formula  space group  case  experiment  method  remark  result
indium phosphide (InP)  -  migration of the Sb interstitial, zinc-blende, +3 charge state  -  RPA+ on HSE06's orbitals  -  three-dimensional diffusion barrier 0.79 eV
SiC  -  diffusion of the N_C-v_C complex, 3C, +2 charge state, unpaired electrons: 1  -  RPA+ on r2SCAN's orbitals  r2SCAN's own value at that k-point differs by 0.37 eV from that with the cell's usual sampling, so the defect's levels disperse or its state differs; The program warned of lost_moment; this method missed its lab check  three-dimensional diffusion barrier 4.40 eV
Al2O3  -  N migration by the interstitial mechanism, θ-phase, charge -3  -  RPA+ on HSE06's orbitals  this method missed its lab check  E_m along [0 1 0] 1.49 eV
gallium phosphide (GaP)  -  migration of the Sb interstitial, zinc-blende, +1 charge state  -  HSE  -  three-dimensional diffusion barrier 1.25 eV
scandium oxide (Sc2O3)  Ia-3, no. 206  diffusion of the Ca_Sc-v_Sc complex, bixbyite, -4 charge state  -  HSE  The guest and the vacancy have formal charges of one sign, so they may repel, and be kept together only by the definition  three-dimensional migration energy 2.50 eV; highest transition state energy for dopant hopping 1.98 eV
lanthanum oxide (La2O3)  P-3m1, no. 164  diffusion of the Cl_O-v_O complex, hexagonal, +1 charge state  -  HSE  If the spin changes on the way, to 2 unpaired electrons, the barrier in r2SCAN could be as low as 2.40 eV; If the spin changes on the way, to 2 unpaired electrons, the barrier in HSE06 could be as low as 2.57 eV  E_mig within the (0 0 1) plane 2.71 eV; highest transition state energy for dopant hopping 2.54 eV
copper oxide (Cu2O)  Pn-3m, no. 224  migration of the Ni interstitial, cuprite, +1 charge state, unpaired electrons: 1  -  HSE  -  three-dimensional migration energy 0.34 eV
zinc sulfide (ZnS)  -  migration of the Cl interstitial, zinc-blende, +1 charge state  -  RPA+ on r2SCAN's orbitals  this method missed its lab check  three-dimensional diffusion barrier 0.76 eV
ordered Si0.5Ge0.5  -  migration of the vanadium interstitial, ordered zinc-blende, +2 charge state, unpaired electrons: 3  -  RPA+ on r2SCAN's orbitals  -  three-dimensional diffusion barrier 1.48 eV
zinc telluride (ZnTe)  -  migration of the B interstitial, zinc-blende, -1 charge state  -  RPA+ on HSE06's orbitals  this method missed its lab check  three-dimensional diffusion barrier 0.75 eV
Si  -  diffusion of the C_Si-v_Si complex, diamond-cubic, -1 charge state, unpaired electrons: 1  -  r²SCAN  this method missed its lab check  three-dimensional diffusion barrier 2.77 eV
HfSiO4  I41/amd  Ti migration by the interstitial mechanism, zircon-type, charge +4  -  HSE  r2SCAN's barrier changed by +0.55 eV from the smaller supercell to the larger, so it may not be converged in the cell's size  E_m along [0 0 1] 1.20 eV
BN  F-43m, no. 216  migration of the Ge interstitial, zinc-blende, +2 charge state  -  HSE  -  three-dimensional migration energy 4.96 eV
HfO2  -  Sn migration by the interstitial mechanism, monoclinic, charge +4  -  RPA+ on r2SCAN's orbitals  this method missed its lab check  E_mig (within the (-1 0 2) plane) 2.65 eV
ZrO2  -  Mo migration by the interstitial mechanism, monoclinic, charge +2, unpaired electrons: 2  -  HSE  In HSE06 the form with 0 unpaired electrons is 0.13 eV lower, and its own barrier is 3.35 eV; this method missed its lab check  E_m along [1 0 1] 2.50 eV
SnO  P4/nmm  Be migration by the interstitial mechanism, tetragonal, charge +2  -  r²SCAN  -  E_mig within the (0 0 1) plane 0.88 eV; E_m (3D, upper bound) 2.09 eV
Si2N2O  Cmc21, no. 36  migration of the Ar interstitial, orthorhombic, neutral  -  HSE  -  E_m along [0 0 1] 0.78 eV
ordered inverse spinel Zn2SnO4  P4122, no. 91  migration of the Zn interstitial, ion charge: 2, path: the easiest  -  r2SCAN on a learned potential's paths  -  migration energy ΔE_m 0.39 eV
Cu  Fm-3m  In migration by the vacancy mechanism, fcc, on Cu's site, paired with a vacancy of Cu  Cu (phase not stated): activation energy of diffusion = 46.9 kcal/mol (for In, 1071 to 1354 K, tracer)  r²SCAN  -  three-dimensional migration energy 0.85 eV; highest transition state energy for dopant hopping 0.43 eV; activation energy of the diffusion coefficient 1.69 eV; vacancy formation energy (E_vf) 1.18 eV; binding energy between a solute atom and a vacancy (positive if favourable) 0.34 eV
In2O3  -  Ni migration by the interstitial mechanism, bixbyite, charge +2, unpaired electrons: 2  -  CCSD(T) embedded in RPA+  this method missed its lab check  three-dimensional diffusion barrier 1.27 eV
aluminum arsenide (AlAs)  -  migration of the P interstitial, zinc-blende, -1 charge state  -  r²SCAN  -  three-dimensional diffusion barrier 1.02 eV
gallium oxide (Ga2O3)  -  migration of the In interstitial, β-phase, +3 charge state  -  HSE  In r2SCAN a form with the displaced host atom further from the guest, or the host further rearranged, lies up to 0.2 eV below the lowest compact form; this method missed its lab check  E_m along [0 1 0] 0.98 eV
GeO2  -  migration of the In interstitial, α-quartz, +3 charge state  -  CCSD(T) embedded in RPA+  this method missed its lab check  E_m along [0 0 1] 0.45 eV
ordered In0.5Ga0.5As  P-4m2, no. 115  migration of the Mg interstitial, ordered zinc-blende, +2 charge state  -  r²SCAN  -  E_mig within the (0 0 1) plane 0.87 eV; E_m (3D, upper bound) 0.94 eV